| crystal | symmetry | system | theory | first peak position above the first inflection point [eV] |
|---|---|---|---|---|
| Cu$_{3}$SiO$_{4}$ | I$\bar{4}$2m | - | DFT-r2SCAN | 6.3 |
| sinoite (Si$_{2}$ON$_{2}$) | - | element: O, hole: whole | DFT-r2SCAN | 0.5 |